OH-terminated α-cristobalite SiO2(101) with 4.9 single Si-OH groups per nm², band of the Si-O stretch of OH bonded to Si (mixed with the bend of OH bonded to Si; motion of the slab's own bonds; the lower in wavenumber of 2 such; 2 modes per cell) at the reacting site before the step O-SiMe3* + ZrCp(NMe2)3 → O-Zr(C5H5)(NMe2)2* + SiMe3(NMe2) (earlier: SiMe3(NMe2) binds at O-H and loses NMe2 as HNMe2), 1.6 nm² cell / rev-vdW-DF2 (remark: such values missed their lab check in r2SCAN+rVV10) / intensity-weighted band center in the harmonic approximation: 876 cm⁻¹